First-principles data

Formula, Space group, System, Functional, Remark, Result
PH3 on clean Si(100)-p(2×2) with buckled dimers, -, "coverage 0.85 × 10¹⁴ cm⁻², molecular state", RPA@PBEsol//r2SCAN+rVV10, not checked against measurements, "adsorption energy, defined as E(adsorbate/surface) − E(surface) − E(free adsorbate) -1.04 eV"
normal O site near the interface of an amorphous Al2O3 film on amorphous In3GaZn2O8, -, "3.2 Å into the amorphous Al2O3 from interface 2, total charge +1, reaction: O-H → H on another O, sought towards the channel's middle", HSE06 + transition-state theory with a kT/h prefactor, one path at one site in one model; the bonds that change differ from those named; not checked against measurements, "common logarithm of the forward rate coefficient in s⁻¹, with zero-point correction, at 125 °C -1.1; common logarithm of the forward rate coefficient in s⁻¹, with zero-point correction, at 400 °C 4.9"
elementary step cyclo[CH2CH2CH2CH2CH2CH2CH2CH2]* → cyclo[CH2CH2CH2CH2CH2CH2CH2CH]* + H* over Si-terminated IrSi(011) (lattice parameters b < a < c), -, -, harmonic transition-state theory on RPBE//rev-vdW-DF2, -, "lg(k_rev/s⁻¹) at 300 °C, site-normalised, unit coverages 2.6; log10 of the reactive uptake coefficient per gas-surface collision at T = 300 °C -16.0"
anatase TiO2, I41/amd, interstitial N, DFT-r2SCAN, the spin is unsure; a lower state may be missing, no. of unpaired e⁻ (charge +5) 0.0; no. of unpaired e⁻ (charge +3) 0.0; no. of unpaired e⁻ (charge +2) 1; no. of unpaired e⁻ (charge +1) 0.0; no. of unpaired e⁻ (charge -1) 0.0
gas-phase dissociative electron attachment e⁻ + Ta(NtBu)(NEtMe) → Ta(NtBu)⁻ + NEtMe, -, -, r2SCAN-D4//ωB97X-D3(BJ), not checked against measurements, thermochemical threshold Eth(0 K) 3.12 eV
amorphous-phase HfSiO4, -, "reaction Si-O + H2O → Si-OH + H-O of one molecule with one Si-O bond, single site chosen for a low-energy product: bond length 1.68 Å, Si under attack with 4 O neighbors, departing O with 2 Si neighbors and a bond angle of 130°", r2SCAN+rVV10, this method missed its lab check on reaction energies; a learned potential made the glass; other bonds change too; the search is unsure in glasses with a metal, "energy change on reaction, starting from the free gas and the gas-free glass (negative when favoured) -1.01 eV"
H3PO4-induced splitting of InCl2(H2O)-AsH2 (InAs model cluster) at its In–As bond under aqueous conditions, -, "3 added explicit waters, c(etchant) = 1 mol/L, via initial addition of the new group to the metal", ωB97M-V/SMD//B3LYP-D4, "this method missed its lab check; the metal has fewer neighbors than in many solids, so may react far more easily than its film; the metal may hold too few waters; ωB97M-V's barriers on metals are below measured ones", Δ‡G at 25 °C (greatest increase from the reactants or any preceding local minimum) 62.1 kJ mol⁻¹; base-10 logarithm of the per-bond Eyring rate in s⁻¹ at 25 °C and an etchant concentration of 1 mol L⁻¹ 1.9
Ti(OMe)4 adsorbed on α-cristobalite SiO2(101) with 4.9 single silanols per nm², -, "coverage 0.61 × 10¹⁴ cm⁻², molecular state", r2SCAN+rVV10, "this method missed its lab check; counts from the monomer, though the vapour can be largely dimers", "adsorption energy, defined as E(adsorbate/surface) − E(surface) − E(free adsorbate) -1.22 eV"